Simulation summary

r2SCAN meta-GGA gives Li5H4F in R-3m, no. 166 an ab-plane hole mass of 1.1 m₀ and a hole eff. mass (c direction) of 1.3 m₀.
r2SCAN+rVV10 gives Ba3P2O2S6 in P-3m1, no. 164 an ab-plane hole mass of 0.54 m₀ and a hole eff. mass (c direction) of 18 m₀.
r2SCAN meta-GGA gives CsCrO3F in Cc a hole eff. mass (a direction) of 7.2 m₀, a hole effective mass along b of 9.0 m₀ and a m_h* (⊥ ab plane) of 19 m₀.
r2SCAN meta-GGA predicts that CsK2CuO2 in I4/mmm has an ab-plane hole mass of 5.6 m₀ and a hole eff. mass (c direction) of 9.4 m₀.
r2SCAN+rVV10 gives Rb2AgAsS4 in Fddd a hole eff. mass (a direction) of 0.93 m₀, a hole effective mass along b of 3.4 m₀ and a hole eff. mass (c direction) of 8.2 m₀.
r2SCAN+rVV10 predicts that WSeS in P-3m1, no. 164 has an ab-plane hole mass of 0.69 m₀ and a hole eff. mass (c direction) of 0.99 m₀.
r2SCAN+rVV10 predicts that Fr2SnCl4 in I4/mmm, no. 139 has an ab-plane hole mass of 0.14 m₀.
r2SCAN meta-GGA gives Ce2ThS5 in Pnma a hole effective mass along b of 11 m₀.
r2SCAN meta-GGA gives Ba(O2)3 in C2/c, no. 15 a hole effective mass at 28° from the c axis of 1.9 m₀, a hole effective mass along b of 2.2 m₀ and a m_h* (28° from a*) of 3.4 m₀.
r2SCAN+rVV10 gives MgAl2Te4 in I-4, no. 82 an ab-plane hole mass of 1.0 m₀ and a hole eff. mass (c direction) of 0.91 m₀.
r2SCAN meta-GGA predicts that K2TlF3 in C2/m, no. 12 has a m_h at 2° to [100] of 2.6 m₀ and a hole effective mass along b of 2.7 m₀.
r2SCAN+rVV10 gives La3MgGaSe7 in P63, no. 173 an ab-plane hole mass of 1.6 m₀ and a hole eff. mass (c direction) of 0.38 m₀.
r2SCAN meta-GGA gives chekhovichite (Bi2Te2O5(TeO3)2) a m_h at 18° to [100] of 4.9 m₀, a hole effective mass along b of 5.1 m₀ and a m_h* (18° from c*) of 9.3 m₀.
r2SCAN+rVV10 predicts that Cs4PuS4 in I-42m, no. 121 has an ab-plane hole mass of 15 m₀ and a hole eff. mass (c direction) of 20 m₀.
r2SCAN meta-GGA gives ScCm(BO3)2 in R-3, no. 148 an ab-plane hole mass of 1.6 m₀ and a hole eff. mass (c direction) of 3.4 m₀.
r2SCAN meta-GGA gives Y2P4O13 in C2221 a hole eff. mass (a direction) of 1.9 m₀, a hole eff. mass (c direction) of 16 m₀ and a hole effective mass along b of 48 m₀.